First-principles data

HSE06 gives Ni on Hf's site in monoclinic HfO2 in P21/c (charge -1, spin 1/2, about C1 symmetry, nucleus: O with 2 Hf at 2.01 to 2.08 Å and 1 Ni at 2.14 Å, 2.14 Å from the atom with the most spin) (remark: the ground state is unsure) a ¹⁷O A_iso of -55.9 MHz, a uniaxial hyperfine constant b of the oxygen-17 nucleus (A∥ = a + 2b) of -11.9 MHz, a ¹⁷O CQ of -2.30 MHz, a η_EFG of 0.40, a spin density integrated over the atom's Voronoi cell of 0.068 electrons and a Ns↑ − Ns↓ in the atom's PAW sphere of 0.007 electrons.
HSE06 gives interstitial Fe in alpha-quartz SiO2 in P3221 (charge +1, spin 3/2, about C2 symmetry, nucleus: O with 2 Si at 1.64 to 1.65 Å and 1 Fe at 2.11 Å, 2.11 Å from the atom with the most spin, mean of 2 alike) a ¹⁷O A_iso of -6.74 MHz, a uniaxial hyperfine constant b of the oxygen-17 nucleus (A∥ = a + 2b) of -1.12 MHz, a ¹⁷O CQ of -4.92 MHz, a η_EFG of 0.69, a spin density integrated over the atom's Voronoi cell of 0.024 electrons and a Ns↑ − Ns↓ in the atom's PAW sphere of 0.002 electrons.